compound; system; method; remark; result
the reaction COH* → CO* + H* on Ni(111); -; optB88-vdW//rev-vdW-DF2; the same calculation in rev-vdW-DF2 missed its lab check; activation barrier from the adsorbed reactant 0.99 eV
monoclinic ZrO2; substitutional N on the O site neighboring an O monovacancy, charge +1, on the O site with 3 Zr at 2.05 to 2.16 Å and the O site with 4 Zr at 2.15 to 2.27 Å, atom: O with 4 Zr at 2.04 to 2.32 Å, 4.1 Å from the defect; DFT-r2SCAN; -; "Bader charge of O (ground state) -1.33 e; change in the Bader charge of O (from the perfect crystal) 0.03 e"
one N atom replacing one O atom in amorphous In-Ga-Zn oxide (In:Ga:Zn atomic ratio 2:2:1); at an O site originally bonded to Ga at 1.93 Å, In at 2.09 Å, Zn at 2.15 Å, In at 2.15 Å; DFT-r2SCAN; "a learned potential made the glass; not checked against measurements, and a related check on crystals missed; the RPA puts such levels lower in energy; one site in one model"; transition level below conduction band (+1/-1) 0.67 eV
silicon monovacancy near the interface of Si4O5N2 with the (001) face of silicon; 0.6 Å into the Si from interface 2, at a site bonded to 2 O + 2 Si; DFT-HSE06; "one site in one model; the carrier is trapped on other atoms nearby; a charge may be bound only by the small cell"; "net spin moment (charge state +1) 1 μB; shortest distance across the vacancy, O-Si (charge state +1) 1.57 Å; largest Hirshfeld spin of one atom, on Si (charge state +1) 0.49 μB"
fluorinated bixbyite Y2O3(111), with 3.1 F per nm²; ligand transfer F* + SiCl2(CH3)2 → Cl* + SiFCl(CH3)2, which hands Cl to a top Y atom (originally bonded to 3 O and 3 F), 1.94 nm² cell; r2SCAN+rVV10; not checked against measurements; "adsorption energy before reaction (negative if bound) -0.77 eV; reaction energy (from the separated reactants to the separated products) -0.48 eV; reaction energy (from the separated reactants to the adsorbed products, before desorption) -1.37 eV; desorption energy of the gaseous product 0.89 eV"
surface dissociation step Ti(NH2)Cl2* + * → Ti(NH2)Cl* + Cl* on N/Ti-terminated TiN(100); -; r2SCAN+rVV10//rev-vdW-DF2; this method puts whole depositions too far uphill; reaction energy (each species adsorbed separately) 0.55 eV
reaction SiCl* + H* → HCl* + Si* on Co/Si-terminated CoSi(100) precovered with 16.2 Si per nm²; 1.17 nm² cell; r2SCAN+rVV10//rev-vdW-DF2; "not checked against measurements; the surface itself rearranges; the layer rearranges into a lower form than its reference; an adsorbed state may be short-lived; the layer is metastable; the slab's lower magnetic state isn't used"; reaction energy (each species adsorbed separately) 1.73 eV
clean Cu(111); "reaction Ru(tmm)(CO)3 → Ru(tmm)(CO)2* + CO* (Ru(tmm)(CO)3 = tricarbonyl(trimethylenemethane)ruthenium) at a full inhibitor layer of hexanethiol (bound by HexSH → C6H13S* + ½ H2; 6.1 per nm²), less one molecule per cell,, 1.48 nm² cell"; rev-vdW-DF2//r2SCAN+rVV10; "not checked against measurements; an unconfirmed saddle; the inhibitors move aside, over an unknown barrier"; "transition-state energy (relative to the separated reactants) 2.59 eV; activation barrier (from the adsorbed state) 3.08 eV; shift of the transition-state energy by the inhibitor (inhibited less uninhibited surface, each at its best site) 2.66 eV"